reduced-density amorphous InGaZnO₄ (ρ = 4.75 g cm⁻³), O atom (bonded to 2 In and 1 Ga at 1.87 to 2.15 Å), defect-free, quenched sample 8 | HSE06 on r²SCAN geometries (remark: such values missed their lab check; a learned potential made the glass) | quadrupole coupling C_Q of ¹⁷O: 4.99 MHz